InAlN2 (P-4m2); GW (G0W0@PBE); calculated band gap: 2.03 eV [expt.: Al0.5In0.5N (alloy, wurtzite, P63mc): optical gap 2.56 eV (film, sputtered on sapphire, degenerate n-type 10^20-10^21 cm-3, Burstein-Moss shifted)]
Co2PdPtCu4 (P4mm), at 10 GPa; LAK; electronic DOS in a window of about ±0.2 eV centered on the Fermi energy: 0.482 states/eV per atom; spin polarization near EF: -40.80 %; largest local spin magnetic moment μ_spin: 2.075 μB
Pd6GeSi2 (P-6), at 3 gigapascals; DFT (PBEsol); relative volume variation: -1.504 %
AuCuFe2P2 (P-4m2), with the lattice vectors of AuCuFe2As2; DFT (PBE); magnetic moment: 0.75 Bohr magnetons per atom
LiLaPCl (R3m); r2SCAN+D3(BJ) (remark: doubtful: it includes the strain energy of another functional's geometry); formation energy per atom: -1.75 eV atom⁻¹
Sc3In2GaN6 (P3m1); PET-OMAD-S (machine-learned potential); volume: 11.3 Å³ per atom
3C-silicon carbide; GW (G0W0@PBE); calculated band gap: 2.22 eV [expt.: band gap 2.2 eV (β (cubic, diamond-type))]
NaY2CuS4 (Cmcm); r2SCAN meta-GGA; calculated band gap: 1.17 eV
WReO6 (P4/mmm); DFT (PBEsol); calculated density: 7.122 g/cm^3; mean distance to the closest neighbouring atom: 1.884 angstrom; cell length a: 5.356 angstrom; unit cell dimension c: 3.788 angstrom; ⟨d⟩ from the Re site to its 5 NNs: 1.881 angstrom
ZrTa2C3 (C2/m), C2/m order; DFT-LDA; formation energy per atom: -0.86 eV atom⁻¹
alpha-GeTe (R3m); GW (G0W0@PBE); calculated band gap: 0.45 eV [expt.: optical gap 0.5 eV]
LiCuS2 (Pnnm), -1.5% biaxial strain in the (010) plane; HSE06 hybrid DFT; calculated band gap: 0.93 eV
SiGe (P6_3/mmc); r2SCAN meta-GGA; calculated density: 4.688 g/cm^3; mean distance to the closest neighbouring atom: 2.614 angstrom; cell length a: 3.748 angstrom; unit cell dimension c: 5.866 angstrom; minimum nearest-neighbour distance for Si: 2.614 angstrom
Mg5ZnSe6 (C2/m); DFT (PBEsol) (remark: doubtful); hole effective mass mh* harmonically averaged over directions: 0.562 m_e
Hg3S2Se (P3m1); DFT-LDA; lowest optical phonon frequency at Γ (imaginary shown as negative): 20.36 1/cm
WIr3O8 (R-3); MACE-MPA-0 (machine-learned potential); volume: 10.4 Å³ per atom